OFR2 run on La3Al2I2 [P-1], neutral Al-on-I antisite (next to 5 La), 28-atom cell finished: DOS near EF (about ±0.4 eV) = 0.751 states/eV per atom
MACE-MPA-0 (machine-learned potential) run on monoclinic N5Sc6 [C2/m, monoclinic], (110) surface plane, d_slab = 13.6 Å finished: surface formation energy = 1.7 J/m2
r²SCAN run on tetragonal Al5NiTaTi [P4/mmm, tetragonal] finished: lattice parameter a = 3.793 Å, unit-cell edge length c = 8.409 Å
GGA-PBEsol run on monoclinic AgCu4 [C2/m, monoclinic] finished: DOS near EF (about ±0.2 eV) = 0.295 states/eV per atom
MS2 run on cubic PbS2 [Pa-3, cubic], Pb-site In (In_Pb), on 1 of 16 sublattice sites (remark: doubtful: it includes the strain energy of another functional's geometry) finished: substitution energy E_sub = 0.4 eV
MS0 run on Al2Ga2Se3S2 [Cm] finished: DOS near EF (about ±0.4 eV) = 0.200 states/eV per atom
N12 run on NiCo2Se4 [I41/amd] finished: DOS near EF (about ±0.4 eV) = 0.544 states/eV per atom
HSE run on tetragonal CuRh4Zr5 [P4/mmm, tetragonal], (110) surface plane, d_slab = 4.6 Å finished: calculated electronic band gap = 0.0 eV